First-principles data

Within r²SCAN, LaInOSe2 (space group Aem2) is found to have an average volume per atom of 23.2 Å³ per atom.